Simulation summary

| Crystal | Space group | Method | Formation energy per atom [eV atom⁻¹] |
|---|---|---|---|
| Mg2GeSiAs4 | I-42m | r²SCAN | -0.3 |
| MoSbBi | I4/mmm | DFT-LDA | 0.1 |